hexagonal MoTe$_2$, $\mathrm{Rh_{Mo}}$, best-case growth conditions for incorporation, μ_Rh = -0.72 eV and μ_Mo = -0.2 eV with the elemental standard states as zero | r²SCAN+rVV10 with HSE06 band edges (remark: not checked against measurements) | E$_f$(q = +1, E$_F$ = E$_{VBM}$) 1.25 eV | E$_f$(q = 0, E$_F$ = E$_{VBM}$) 1.76 eV | E$_f$(q = -1, E$_F$ = E$_{VBM}$) 2.69 eV | E$_f$(q = -2, E$_F$ = E$_{VBM}$) 3.97 eV | E$_f$(q = -3, E$_F$ = E$_{VBM}$) 5.58 eV | defect formation energy at mid-gap 1.76 eV
stibnite Sb$_2$S$_3$, vanadium incorporated on the Sb sublattice, Wyckoff position 4c, coordinated by 5 S at an average distance of 2.70 Å, most favourable growth conditions, Δμ_V = -2.41 eV and Δμ_Sb = 0 eV relative to the elemental phases | r²SCAN+rVV10 with HSE06 band edges (remark: not checked against measurements) | E$_f$(q = -4, E$_F$ = E$_{VBM}$) 6.88 eV | defect formation energy at mid-gap 0.96 eV